Computed values

CaPdAu (space group Imma, orthorhombic) was studied in GGA-PBEsol, where its intrinsic resistivity at 300 K equals 10.6 micro-ohm cm.
Within r²SCAN, BaAu2Zn2 (space group I4/mmm, tetragonal) is found to have an atomic volume of 22.9 Å^3/atom.